First-principles data

HSE06 predicts that Cu5In in C2/m has an average volume per atom of 13.6 Å3/atom.
PET-MAD-S 1.6 (machine-learned potential) predicts that MgSn2ZnTe4 in C2/m has a bulk modulus B of 44 GPa.